formula & symmetry & method & remark & energy of mixing from KLaZr2O6 and KLaTi2O6 in the I-42m structure [meV/atom] \\
\hline
tetragonal KLaZrTiO$_{6}$ & I$\bar{4}$, #82 & r2SCAN & doubtful: the cell and its end members may not have kept one structure & 9.767 \\